[MACE-MPA-0 (machine-learned potential)] PtO (space group Fm-3m): energy relative to the P42/m structure = 722.8 meV/atom